First-principles data

Calculations on wurtzite CdTe [P63mc] with r²SCAN+rVV10 yield a largest eigenvalue of κ_lat (r2SCAN, phonon BTE, T = 300 K) of 3.99 W/(m·K). Calculations on FeSi-type OsSi [P213] with r²SCAN yield a largest eigenvalue of κ_lat (r2SCAN, phonon BTE, T = 300 K) of 17.08 W/(m·K). Calculations on the mercury zinc telluride HgZn2Te3 [Imm2] (temperature: 300) with r²SCAN+rVV10 yield a largest eigenvalue of κ_lat (r2SCAN, phonon BTE, T = 300 K) of 2.57 W/(m·K), a Tr(κL)/3 of the isotopically pure material at room temperature (BTE, r2SCAN functional) of 2.14 W/(m·K), a four-phonon scattering fraction for heat-carrying modes at room temperature from the Boltzmann transport equation with r2SCAN of 29.5 %, a κ-weighted median phonon MFP (r2SCAN, BTE, 300 K) of 53.1 nm, a κph,a (300 K, r2SCAN BTE) of 1.83 W/(m·K) and a κ_lat,b (300 K, BTE, r2SCAN) of 2.57 W/(m·K). With r²SCAN, we obtain for the barium scandium fluoride BaSc2F8 [C2/m] a largest eigenvalue of κ_lat (r2SCAN, phonon BTE, T = 300 K) of 3.76 W/(m·K). With r²SCAN, we obtain for LaIn3N4 [Cm] a largest eigenvalue of κ_lat (r2SCAN, phonon BTE, T = 300 K) of 23.65 W/(m·K). With r²SCAN, we obtain for the scandium aluminum nitride ScAl3N4 [Cm] a largest eigenvalue of κ_lat (r2SCAN, phonon BTE, T = 300 K) of 107.45 W/(m·K). With r²SCAN+rVV10, we obtain for Mg4Te3Se [P-4m2] a largest eigenvalue of κ_lat (r2SCAN, phonon BTE, T = 300 K) of 10.79 W/(m·K) and an isotope effect P = κ_pure/κ_nat − 1 on the lattice thermal conductivity at room temperature in vdW-corrected r2SCAN of 4.8 %. With r²SCAN, we obtain for CuPt-ordered Ga2AsP a largest eigenvalue of κ_lat (r2SCAN, phonon BTE, T = 300 K) of 43.32 W/(m·K).